## 4H-carborundum, Ge_{Si}-V_{C} associate, hk pair with h on the Si sublattice and k on the C sublattice, net magnetic moment 1 μB when the charge is +1 and 0 μB when it is 0
DD-r2SCAN results
remark: a lower electronic state was found; from an extrapolated curve; such barriers missed their lab check, and real ones can be far lower
classical capture barrier from the configuration-coordinate curves (electron capture at charge +1): 0.42 eV

## monoclinic zirconium(IV) oxide, point defect C_{O}, 4-fold Zr-coordinated O site, mean distance 2.21 Å, total magnetic moment 1 μB for q = +1 and 0 μB for q = 0, metastable configuration for q = +1
HISS results
remark: one charge is never the lowest (negative U); such barriers missed their lab check, and real ones can be far lower
classical capture barrier from the configuration-coordinate curves (electron capture at charge +1): 0.46 eV
Marcus capture barrier (electron capture at charge +1): 0.37 eV

## α-quartz SiO2 (P3221), P on Si's site next to interstitial H, net spin 1 μB at charge +1 and 0 μB at charge 0, in a metastable form at charge 0
DFT (r2SCAN) results
remark: it has rearranged away from the named sites; one charge is never the lowest (negative U); one vibration describes it poorly; such barriers missed their lab check, and real ones can be far lower
classical capture barrier from the configuration-coordinate curves (electron capture at charge +1): 2.46 eV
Marcus capture barrier (electron capture at charge +1): 1.09 eV
classical capture barrier from the configuration-coordinate curves (hole capture at charge 0): 0.05 eV
Marcus capture barrier (hole capture at charge 0): 0.00 eV

## m-hafnium(IV) oxide, point defect Niᵢ, total magnetic moment 0 μB for q = +2 and 1 μB for q = +1
DD-r2SCAN results
remark: a lower electronic state was found; the host also self-traps holes; such barriers missed their lab check, and real ones can be far lower
classical capture barrier from the configuration-coordinate curves (hole capture at charge +1): 0.57 eV
Marcus capture barrier (hole capture at charge +1): 0.51 eV